First-principles data

NiSnTe₃ (C2/m) by r2SCAN+rVV10 -> E_f -0.2 eV/atom
Fe₂NbSb (P2₁/c) by r2SCAN+rVV10 -> E_f 0.1 eV/atom
MgScZrN₃ (Cmcm) by r2SCAN -> E_f -1.8 eV/atom
In2NbO3 (P21) by r2SCAN -> E_f -1.9 eV/atom
AlPO4 (I4/m) by r2SCAN -> E_f -2.5 eV/atom [experimental value: AlPO4 (phase not stated): formation enthalpy -1733.8 kJ/mol (single crystal, 298 K)]
La2WO5(O2) (P1) by r2SCAN+rVV10 -> E_f -2.9 eV/atom
MgVO₂ (R3̄m) by HSE06 -> E_f -2.6 eV/atom
Cd2Zn5Fe2S10 (P-4) by r2SCAN+rVV10 -> E_f -0.8 eV/atom
SrCaSi2F12 (R-3) by r2SCAN -> E_f -3.8 eV/atom
InSi (F-43m) by r2SCAN -> E_f 0.5 eV/atom
InS (C2/m) by r2SCAN+rVV10 -> E_f -0.6 eV/atom [experimental value: InS (Pnnm): formation enthalpy -138.1 kJ/mol, or -0.7157 eV/atom (298.15 K)]
Ti₂Nb₆O₁₁ (C2/m) by r2SCAN+U -> E_f -2.7 eV/atom
FeGa₂Ge (P4₂nm) by r2SCAN -> E_f 0.0 eV/atom
Mn₂SnBi (Pnma) by r2SCAN -> E_f 0.0 eV/atom
Ag₂RuCO₂F₆ (P1̄) by r2SCANh -> E_f -1.6 eV/atom
Rh₃Pt₅Zn₄ (P4/mmm) by r2SCAN -> E_f -0.4 eV/atom
AgSnTe₂ (R3̄m) by r2SCAN+rVV10 -> E_f -0.2 eV/atom
Cd3MnFe7GaS16 (C2) by r2SCAN -> E_f -0.6 eV/atom
Hf₃BN₅ (P4/ncc) by r2SCAN -> E_f -1.5 eV/atom
ScInSe₃ (I4mm) by r2SCAN+rVV10 -> E_f -1.1 eV/atom
Ga₇Ge₂ (Amm2) by r2SCAN -> E_f 0.0 eV/atom
GaI3 (P6322), no spin by r2SCAN+rVV10 -> E_f -0.4 eV/atom [experimental value: GaI3 (orthorhombic): formation enthalpy -238.9 kJ/mol]
RhRu₂O₆ (P4₂/mnm) by r2SCAN -> E_f -1.1 eV/atom
Mg₂Ga₂O₅ (C2) by r2SCAN -> E_f -2.5 eV/atom